Calculated properties

With PBE, we obtain for ordered Ta0.5Nb0.5P (Cm) (at 6 GPa) a lattice constant a of 11.76 Å, a lattice constant b of 3.309 Å, a lattice constant c of 6.636 Å, a density of 9.006 g/cm³, a mean distance to the nearest neighbour of 2.513 Å and a shortest distance from Nb to its first shell of neighbours of 2.510 Å.
Calculations on O3-NaCrO2 (R-3m) (-1% uniaxial strain along [1-100]) with PBEsol (remark: not the ground state) yield a lowest optical phonon at the zone centre (negative if imaginary) of 186.7 cm⁻¹.
Calculations on alpha-quartz GeO2 (P3121) with PBE (remark: doubtful: it includes the strain energy of another functional's geometry) yield a formation energy of -1.55 eV/atom. Experimentally, GeO2 (P3121) has a formation enthalpy of -551 kJ/mol (hexagonal, 298 K).
Calculations on CaFCl (P63/mmc) (+1% biaxial strain in the (11-20) plane) with HSE06@PBE yield a calculated smallest direct gap of 7.130 eV.
Calculations on ScIr (Pm-3m) (on the lattice of LuIr) with PBEsol (remark: without LO-TO splitting) yield a highest zone-center phonon of 159 cm-1.
With r²SCAN+D3(BJ), we obtain for Sn5ZnO6 (Pmm2) (remark: doubtful: the gap is so narrow that the bands may be inverted) an electron effective mass of 0.41 m_e.
With SevenNet-0 (machine-learned potential), we obtain for Sr2HfRuO6 (P4/mmm) an elastic constant C44 of 59.56 GPa, a Poisson's ratio (Hill average) of 0.300, a longitudinal speed of sound in a polycrystal of 6.077 km/s, a transverse speed of sound in a polycrystal of 3.249 km/s and an elastic Debye temperature of 454.2 K.
Calculations on Pt2GeSi (Pmc21) (+1% biaxial strain in the (001) plane) with PET-OMat-S (machine-learned potential) yield an energy relative to the unstrained cell of 1.400 meV/atom and a mean in-plane stress, positive in tension of 1.367 GPa.
With r2SCAN, we obtain for TiGa3 (Pm-3m) a lowest optical phonon at the zone centre (negative if imaginary) of 146.5 cm⁻¹.
With LDA, we obtain for MgCuAsBr (P4/mmm) a density of states within about 0.2 eV of the Fermi level of 0.544 states/eV per atom and a mean Fermi velocity of 4.825 10⁵ m/s.
With PBEsol, we obtain for B3AlN2P2 (P3m1) an elastic Debye temperature of 961.4 K.
With HSE06@PBE, we obtain for InGa2AlO6 (Cm) a calculated smallest direct gap of 4.075 eV.